First-principles data

BiGeLa4Te2 in P2/m by r²SCAN+rVV10 -> avg. Bader charge (La) 1.56 e, avg. Bader charge (Ge) -1.92 e, avg. Bader charge (Bi) -1.59 e, avg. Bader charge (Te) -1.36 e